Computed values

We ran DFT (PBEsol) on orthorhombic MoCoRh5Al (space group Pmmm) and found that its lowest zone-center optical phonon frequency (negative if imaginary) is 126.1 1/cm.

When trigonal Co2Al2Si (space group P-3m1) (+2% uniaxial strain along [0001], other dimensions held) is calculated with HSE06 hybrid DFT, the lowest zone-center optical phonon frequency (negative if imaginary) is 234.7 1/cm.

We ran r2SCAN meta-GGA on Be2SnZn2Te5 (space group Imm2) and found that its lowest zone-center optical phonon frequency (negative if imaginary) is 22.88 1/cm.

We ran DFT (PBEsol) on trigonal CsCdBiCl6 (space group P312) and found that its lowest zone-center optical phonon frequency (negative if imaginary) is 30.29 1/cm, its mean high-frequency relative permittivity is 3.023, its directionally averaged long-wavelength refractive index is 1.739 and its double refraction (n_e − n_o) is -0.161.

When tetragonal MgAl2Se4 (space group P-42m) is calculated with DFT-LDA, the lowest zone-center optical phonon frequency (negative if imaginary) is 84.07 1/cm.

We ran DFT (PBEsol) on tetragonal NbN (space group I4_1md) (+1.2% biaxial strain in the (001) plane) and found that its lowest zone-center optical phonon frequency (negative if imaginary) is 218.5 1/cm.

When B1 CdO (-2.4% uniaxial strain along [001]) is calculated with AM05, the lowest zone-center optical phonon frequency (negative if imaginary) is 224.2 1/cm.

When orthorhombic Mo2Sn3Ge (space group Fmm2) is calculated with PET-OMat-S (machine-learned potential), the lowest zone-center optical phonon frequency (negative if imaginary) is 105.8 1/cm.